Computed values

According to r2SCAN meta-GGA, Cl substituting for Ru at the coincidence interface of RuAl(110) with N-terminated TiN(111) (one solute atom per 1.64 nm², with TiN strained 1.7% and -1.2% to fit a 13:21 surface-cell match at 11.3° rotation) (remark: not checked against measurements; an idealized interface, with no sites tried inside the TiN; the host has moments that may be an artifact) has a surface segregation energy from a substitutional site in bulk RuAl to the TiN fracture surface (negative if favorable) of -4.02 eV.
According to r2SCAN meta-GGA, S substituting for Ru at the coincidence interface of RuAl(110) with Ta-terminated WC-type TaN(0001) (one solute atom per 1.51 nm², with TaN strained 1.6% and -0.5% to fit a 6:10 surface-cell match at 24.7° rotation) (remark: not checked against measurements; an idealized interface, with no sites tried inside the TaN; the host has moments that may be an artifact; the conductor would break within itself first) has a surface segregation energy from a substitutional site in bulk RuAl to the TaN fracture surface (negative if favorable) of -5.04 eV.
At the r2SCAN meta-GGA level, Cu-for-Ru substitution at the CSL interface of RuAl(110) and 3C-SiC(111) (Si-terminated) (one solute atom per 1.64 nm², with SiC strained 0.8% and -1.3% to fit a 13:20 surface-cell match at 16.1° rotation) (remark: not checked against measurements; an idealized interface, with no sites tried inside the SiC; the host has moments that may be an artifact; includes a transfer of charge that parted faces wouldn't have) shows a surface segregation energy from a substitutional site in bulk RuAl to the SiC fracture surface (negative if favorable) of 1.03 eV.
At the r2SCAN meta-GGA level, the Cl-for-Ru substitution at the coincidence-type interphase boundary between (110)-oriented RuAl and (0001)-oriented Ti (areal solute density 1/1.26 nm⁻², commensurate 10:18 surface cells, θ = 5.3°, ε(Ti) = -2.2%, -4.2%) (remark: not checked against measurements; an idealized interface, with no sites tried inside the Ti; a lower structure may exist; a lower, rearranged form isn't counted; the conductor would break within itself first) shows a free-surface segregation energy from a substitutional site in bulk RuAl (negative if bound) (solute on the Ti fracture surface) of -5.78 eV.